## V_O+NH defect near the interface of a-HfO₂ on single-layer WS₂, a-HfO₂ side of interface 1, d = 1.1 Å
HISS results
remark: one site in one model; one charge is only metastable; the glass itself may hold the carrier; the passivant doesn't stay bonded at the defect; the same calculation in HSE06 missed its lab check
ε(+3/+2) − E_VBM (monolayer WS₂): -0.71 eV